DFT results

triclinic RuNbCrSe$_6$ in P1 / r2SCAN+rVV10 / volume 20.9 Å³/atom
orthorhombic MgCa$_2$O$_3$ in Pmn2$_1$ / r²SCAN / density 3.22 g/cm³ / energy above competing phases 59 meV/atom / cohesive energy 5.48 eV/atom